Computed values

At the DFT-r2SCAN level, a Li$_{Ag}$ center in tetragonal intermetallic Ba$_2$AgZn$_4$Al$_3$ in No. 115 (1 in 4) shows a ΔE$_{sub}$ of -0.04 eV.
At the vdW-DF3-opt1 level, an I$_{Te}$ center (next to 3 As) in trigonal Sn$_2$As$_2$Te$_5$ in No. 164 (1 in 20) (remark: doubtful: it includes the strain energy of another functional's geometry) shows a ΔE$_{sub}$ of -0.12 eV.
According to DFT-HSE06, a Sc$_{In}$ center in tetragonal magnesium silver indium telluride (Mg$_2$AgInTe$_4$) in No. 121 (1 in 5) (remark: doubtful: it includes the strain energy of another functional's geometry) has a ΔE$_{sub}$ of -1.69 eV.
According to SevenNet-l3i5 (machine-learned potential), a Si$_{As}$ center in tetragonal magnesium zinc tin arsenide (MgZnSn$_2$As$_4$) in No. 82 (1 in 16) has a ΔE$_{sub}$ of 1.19 eV.
According to DFT-HSE06, a Ba$_{Sr}$ center in tetragonal intermetallic SrYGa$_4$ in No. 119 (1 in 5) has a ΔE$_{sub}$ of 0.33 eV.
According to r2SCAN+SOC, a Ga$_{Sn}$ center (site 1 of 3) in hexagonal intermetallic CaNb$_6$Sn$_6$ in No. 191 (1 in 12) (remark: doubtful: it includes the strain energy of another functional's geometry) has a ΔE$_{sub}$ of 0.37 eV.
At the DFT-HSE06 level, an Ag$_{Mo}$ center in orthorhombic molybdenum phosphide (MoP$_2$) in No. 36 (1 in 12) (remark: doubtful: it includes the strain energy of another functional's geometry) shows a ΔE$_{sub}$ of 4.55 eV.
At the DFT-PBEsol level, an Ag$_{Mg}$ center in tetragonal calcium magnesium zinc germanide (Ca$_2$MgZn$_4$Ge$_3$) in No. 115 (1 in 4) shows a ΔE$_{sub}$ of 0.09 eV.
According to DFT-HSE06, a Te$_{Se}$ center (next to 1 Y) in monoclinic barium yttrium indium selenide (Ba$_2$YInSe$_5$) in No. 4 (1 in 20) has a ΔE$_{sub}$ of 0.81 eV.
According to DFT-r2SCAN, Zr substituting for Ni in Ni3In in Pm-3m (1 in 24) has a ΔE$_{sub}$ of -0.30 eV.
At the DFT-PBEsol level, Zn substituting for In in InTe in Fm-3m (1 in 16) (remark: doubtful) shows a ΔE$_{sub}$ of 0.25 eV.
At the DFT-PBEsol level, a Sn$_{Zr}$ center (6-fold site) in hexagonal zirconium aluminum nitride (Zr$_3$AlN$_2$) in No. 194 (1 in 24) (remark: doubtful: the cell's symmetry or starting geometry may have kept it from a lower structure) shows a ΔE$_{sub}$ of 6.90 eV.
According to DFT-PBEsol, a P$_{N}$ center (6-fold site) in orthorhombic calcium titanium nitride (CaTiN$_2$) in No. 59 (1 in 16) has a ΔE$_{sub}$ of 1.32 eV.
According to DFT-HSE06, Hg substituting for B in Ga3BAs4 in P1 (1 in 4) (remark: doubtful: it includes the strain energy of another functional's geometry) has a ΔE$_{sub}$ of 0.06 eV.
According to DFT (LDA), a Li$_{W}$ center in 2H-WSe$_2$ (1 in 18) (remark: doubtful: it includes the strain energy of another functional's geometry) has a ΔE$_{sub}$ of 2.93 eV.
According to DFT-HSE06, a Ni$_{Pt}$ center in cubic intermetallic LiLaPtSn in No. 216 (1 in 8) (remark: doubtful: it includes the strain energy of another functional's geometry) has a ΔE$_{sub}$ of 1.51 eV.
At the DFT-PBEsol level, a Pb$_{As}$ center (5-fold site) in orthorhombic Ag$_4$Ba$_2$SbAs$_3$ in No. 21 (1 in 9) shows a ΔE$_{sub}$ of 1.05 eV.
At the r2SCAN+rVV10+SOC level, a Pb$_{Ta}$ center (site 1 of 3) in tetragonal titanium tantalum carbide (TiTaC$_2$) in No. 99 (1 in 12) (remark: doubtful: it includes the strain energy of another functional's geometry) shows a ΔE$_{sub}$ of 8.90 eV.
According to DFT-PBEsol, a Sn$_{V}$ center in orthorhombic sodium calcium vanadium oxide (NaCaVO$_4$) in No. 63 (1 in 4) has a ΔE$_{sub}$ of 6.78 eV.
At the LAK level, Pb substituting for Ru in RuSn2 in I4/mcm (1 in 8) (remark: doubtful: it includes the strain energy of another functional's geometry) shows a ΔE$_{sub}$ of 1.83 eV.
According to BEEF-vdW, a Sb$_{Se}$ center (site 4 of 4) in 4H-NbSe$_2$ (1 in 24) has a ΔE$_{sub}$ of 1.85 eV.
At the DFT-PBEsol level, an In$_{Pd}$ center in B2 PdMn in No. 221 (1 in 16) (remark: not the ground state; doubtful) shows a ΔE$_{sub}$ of 0.73 eV.
According to rVV10, a Br$_{S}$ center in monoclinic AsS in No. 12 (1 in 24) has a ΔE$_{sub}$ of 0.64 eV.
According to DFT-r2SCAN, a Sn$_{Sb}$ center in orthorhombic ordered AlAs$_{0.75}$Sb$_{0.25}$ in No. 38 (1 in 4) (remark: doubtful) has a ΔE$_{sub}$ of 1.41 eV.
At the optPBE-vdW level, a F$_{O}$ center in tetragonal cesium rhodium oxide (Cs$_4$RhO$_4$) in No. 87 (1 in 16) (remark: not the ground state; doubtful: it includes the strain energy of another functional's geometry) shows a ΔE$_{sub}$ of -2.27 eV.
At the DFT-HSE06 level, an In$_{Zn}$ center (4-fold site) in tetragonal intermetallic Y$_2$AgZn$_3$Ga$_4$ in No. 115 (1 in 12) shows a ΔE$_{sub}$ of -0.04 eV.
According to DFT-HSE06, an Al$_{Ga}$ center in orthorhombic GeGa$_2$O$_4$ in No. 40 (1 in 12) has a ΔE$_{sub}$ of -2.90 eV.
At the DFT-r2SCAN level, a Sb$_{Co}$ center in A15 CoV$_3$ (1 in 8) shows a ΔE$_{sub}$ of 0.83 eV.
According to rev-vdW-DF2, a Rh$_{Ir}$ center in honeycomb IrLi$_2$O$_3$ (1 in 6) (remark: doubtful: it includes the strain energy of another functional's geometry) has a ΔE$_{sub}$ of -0.15 eV.
At the PET-MAD-S 1.6 (machine-learned potential) level, a Cd$_{Ta}$ center in hexagonal Ta$_2$N in No. 162 (1 in 18) shows a ΔE$_{sub}$ of 3.08 eV.
At the DFT-PBEsol level, a Fe$_{Ag}$ center in orthorhombic silver mercury tin selenide (Ag$_2$HgSnSe$_4$) in No. 31 (1 in 8) (remark: doubtful) shows a ΔE$_{sub}$ of 0.57 eV.
At the DFT-HSE06 level, an Au$_{In}$ center (site 2 of 2) in 3R-InSe (1 in 14) (remark: doubtful: it includes the strain energy of another functional's geometry) shows a ΔE$_{sub}$ of 2.08 eV.